DFT results

Mg2PoTe (space group Pbam, no. 55) was studied in r2SCAN+rVV10, where its mean atomic volume equals 35.3 Å3/atom.
ZrAgF6 (space group P-1, no. 2) was studied in r2SCAN, where its mean atomic volume equals 15.4 Å3/atom.
PbRhMgDy (space group F-43m, no. 216) was studied in r2SCAN (remark: 4f moments left out), where its magnetization M equals 0.00 μB/atom.
Within r2SCAN, Pb3Li14Rb2O14 (space group Immm, no. 71) is found to have a mean atomic volume of 11.2 Å3/atom.
Within r2SCAN, Al2BiLaO6 (space group Pc, no. 7) is found to have a ΔEf of -2.93 eV/atom.
Within r2SCAN, Ni3Mg2O5 (space group R-3m, no. 166) is found to have a theoretical energy band gap of 2.65 eV.
FeBaTeO6 (space group C2, no. 5) was studied in r2SCAN+U, where its theoretical direct gap Eg^dir equals 0.51 eV.
Within r2SCAN+rVV10, NiC4N3 (space group C2/m, no. 12) (spin polarisation off) is found to have a mean atomic volume of 12.6 Å3/atom.
Experimentally, Na2ZnSnS4 (I-4) has a band gap of 3.1 eV (tetragonal). Within HSE06, Na2ZnSnS4 (space group I-4) is found to have a theoretical energy band gap of 3.13 eV.
Within r2SCAN+D4, C5H2NBr3Cl2 (space group P1, no. 1) (spin polarisation off) is found to have a mean atomic volume of 19.4 Å3/atom.
dilithium tetrafluoroberyllate (space group Fd-3m, no. 227) was studied in r2SCAN0, where its theoretical direct gap Eg^dir equals 13.10 eV, its ρ equals 2.92 g/cm^3 and its decomposition energy (negative if stable) equals 14 meV/atom.
Within r2SCAN+rVV10, BeNiV2C2 (space group P-4m2, no. 115) is found to have a mean atomic volume of 8.3 Å3/atom.
Within an optimally tuned hybrid (PBE-based), Mg2AsN3 (space group Cc, no. 9) is found to have a tuned fraction of short-range exact exchange of 24.4 % and a spread of the Wannier function used for tuning of 1.43 Å².
Tl2MnCrCl6 (space group P21/c) was studied in r2SCAN+U, where its ρ equals 4.77 g/cm^3 and its decomposition energy (negative if stable) equals 18 meV/atom.
TaK3S4 (space group I-43m, no. 217) (gap: G0W0) was studied in the Bethe-Salpeter equation (on r2SCAN's bands), where its Bethe-Salpeter binding energy Eb of the first singlet exciton equals 1.022 eV, its energy separation from S1 to the first bright excitonic state equals 181 meV, its total oscillator strength density of the lowest-lying bright exciton equals 1.77 per nm³, its oscillator strength f of the lowest-energy bright exciton, maximized over light polarization equals 1.8 per nm³ and its exciton singlet–triplet splitting equals 260.7 meV.
ZrBr (space group C2/m) was studied in PBE, where its ρ equals 5.56 g/cm^3, its decomposition energy (negative if stable) equals 157 meV/atom, its cohesive energy equals 4.65 eV/atom and its density of states at the Fermi level equals 0.56 per eV per atom.